- zirconium nitride chloride (ZrNCl), 2D form, biaxially strained in plane by +1.2%: GGA-PBEsol electron affinity 4.85 eV
- ZrPtS2Se2, sheet, +3% uniaxial strain along a shortest lattice vector: GGA-PBEsol (remark: doubtful) electron affinity 5.22 eV